polar orthorhombic (Pca2_1) HfO2, Al on 3.12% of cation sites, Gd on 3.12% of cation sites, compensating O vacancies on 1.56% of O sites (zero pressure, one Hf30AlGdO63 SQS) was studied in r²SCAN+rVV10, where its mean Al charge state from Bader partitioning, positive for electron loss equals 2.57 e, its mean Hf charge state from Bader partitioning, positive for electron loss equals 2.73 e, its mean Gd charge state from Bader partitioning, positive for electron loss equals 2.21 e and its mean O charge state from Bader partitioning, positive for electron loss equals -1.38 e.
Al0.75Sc0.25N:La (8.33 cat%), layered hexagonal structure with the layers fixed flat (Al32Sc12La4N48 SQS supercell, one configuration, coherent with wurtzite (0001) at +2% biaxial strain) was studied in r²SCAN+rVV10, where its mean Al charge state from Bader partitioning, positive for electron loss equals 2.50 e, its mean La charge state from Bader partitioning, positive for electron loss equals 1.75 e, its mean Sc charge state from Bader partitioning, positive for electron loss equals 1.87 e and its mean N charge state from Bader partitioning, positive for electron loss equals -2.28 e.
wurtzite Al0.75Sc0.25N with Ga on 8.33% of the cation sites (stress-free, one quasi-random Al32Sc12Ga4N48 cell) was studied in r²SCAN+rVV10, where its mean Al charge state from Bader partitioning, positive for electron loss equals 2.50 e, its mean Ga charge state from Bader partitioning, positive for electron loss equals 1.64 e, its mean Sc charge state from Bader partitioning, positive for electron loss equals 1.89 e and its mean N charge state from Bader partitioning, positive for electron loss equals -2.27 e.
Within r²SCAN+rVV10, NaCl-type Al0.83Sc0.17N with La substituting 2.08% of the cations (zero pressure, one Al39Sc8LaN48 SQS) is found to have a mean Al charge state from Bader partitioning, positive for electron loss of 2.53 e, a mean Sc charge state from Bader partitioning, positive for electron loss of 1.89 e, a mean La charge state from Bader partitioning, positive for electron loss of 1.74 e and a mean N charge state from Bader partitioning, positive for electron loss of -2.41 e.
rock salt Al0.83Sc0.17N with Lu on 16.7% of the cation sites (stress-free, one quasi-random Al32Sc8Lu8N48 cell) was studied in r²SCAN+rVV10, where its mean Al charge state from Bader partitioning, positive for electron loss equals 2.52 e, its mean Sc charge state from Bader partitioning, positive for electron loss equals 1.89 e, its mean Lu charge state from Bader partitioning, positive for electron loss equals 1.94 e and its mean N charge state from Bader partitioning, positive for electron loss equals -2.32 e.
wurtzite-structure Al0.75Sc0.25N with 18.8% cation-site occupancy by titanium and 6.25% charge-compensating metal-site vacancies (zero pressure, one Al24Sc12Ti9N48 SQS) was studied in r²SCAN+rVV10, where its mean Al charge state from Bader partitioning, positive for electron loss equals 2.50 e, its mean Ti charge state from Bader partitioning, positive for electron loss equals 2.04 e, its mean Sc charge state from Bader partitioning, positive for electron loss equals 1.90 e and its mean N charge state from Bader partitioning, positive for electron loss equals -2.11 e.
Within r²SCAN+rVV10, AlN (wurtzite), La content 8.33% of cation sites ((0001) growth plane, 0% biaxial strain, disorder represented by a single quasi-random Al44La4N48 supercell) is found to have a mean Al charge state from Bader partitioning, positive for electron loss of 2.49 e, a mean La charge state from Bader partitioning, positive for electron loss of 1.81 e and a mean N charge state from Bader partitioning, positive for electron loss of -2.44 e.
Within r²SCAN+rVV10, Al/Ta co-substituted Pca2₁ Hf0.5Zr0.5O2 (Al on 3.12% of cation sites, Ta on 3.12% of cation sites) (zero pressure, one Hf15Zr15AlTaO64 SQS) is found to have a mean Al charge state from Bader partitioning, positive for electron loss of 2.60 e, a mean Hf charge state from Bader partitioning, positive for electron loss of 2.73 e, a mean Zr charge state from Bader partitioning, positive for electron loss of 2.69 e, a mean Ta charge state from Bader partitioning, positive for electron loss of 3.04 e and a mean O charge state from Bader partitioning, positive for electron loss of -1.36 e.